Simulation summary

## activated complex in the gas-phase addition reaction between MoO2I2 and SiH4 that gives MoO(SiH3)(OH)I2, singlet reaction channel
ωB97X-D3(BJ) results
magnitude of the imaginary wavenumber: 1448 cm-1
length of the extra molybdenum-hydrogen bond connecting the two reaction partners: 1.84 Å
Mayer bond order of the additional Mo–H bond between the two reactants: 0.26
Hirshfeld charge of the first reactant fragment: -0.11 e

## transition state of the gas-phase protolysis Si(CH3)3(N(CH3)2) + N2H4 → Si(CH3)2(N(CH3)2)(NHNH2) + CH4, singlet reaction channel
ωB97X-D3(BJ) results
magnitude of the imaginary wavenumber: 1038 cm-1
Hirshfeld charge of the first reactant fragment: -0.18 e

## NbF5 + H2O2 → Nb(OOH)F4 + HF TS (protolysis, gas phase), singlet reaction channel
ωB97X-D3(BJ) results
magnitude of the imaginary wavenumber: 452 cm-1
Hirshfeld charge of the first reactant fragment: -0.02 e

## transition state of the gas-phase reaction MoO2Br2 + B(OH)(OSiH3)2 → MoO(OB(OSiH3)2)(OH)Br2, singlet path; second reactant: a molecular model of boron's hydroxyl; surface modeled: silica
ωB97X-D3(BJ) results
magnitude of the imaginary wavenumber: 1052 cm-1
Hirshfeld charge of the first reactant fragment: 0.19 e

## transition state of the gas-phase reaction Si(CH3)2(N(CH3)2)2 + Si(NH2)(OSiH3)3 → Si(CH3)2(N(CH3)2)(NHSi(OSiH3)3) + HN(CH3)2, singlet path; second reactant: a molecular model of an amino group on oxide; surface modeled: silicon oxynitride
ωB97X-D3(BJ) results
magnitude of the imaginary wavenumber: 115 cm-1
Hirshfeld charge of the first reactant fragment: 0.36 e

## first-order saddle point along the gas-phase silylation pathway from AlH(CH3)2 + Si2H6 to AlH(SiH3)(CH3) + SiH3CH3, singlet reaction channel
ωB97X-D3(BJ) results
magnitude of the imaginary wavenumber: 350 cm-1
length of the extra aluminum-silicon bond connecting the two reaction partners: 2.60 Å
Mayer bond order of the additional Al–Si bond between the two reactants: 0.34
Hirshfeld charge of the first reactant fragment: -0.01 e

## the transition state of the gas-phase reaction SiCl3(CH2CH2CH3) + Si(NH2)4 → SiCl2(NH2)(CH2CH2CH3) + SiCl(NH2)3, singlet path; second reactant: a molecular model of an amino group; surface modeled: silicon nitride
ωB97X-D3(BJ) results
magnitude of the imaginary wavenumber: 106 cm-1
Hirshfeld charge of the first reactant fragment: -0.23 e

## transition state of the gas-phase ligand exchange ScCp3 + Al(CH3)3 → Sc(CH3)Cp2 + Al(CH3)2Cp, S = 0 pathway, step 1 of 2
ωB97X-D3(BJ) results
magnitude of the imaginary wavenumber: 88 cm-1
Hirshfeld charge of the first reactant fragment: 0.09 e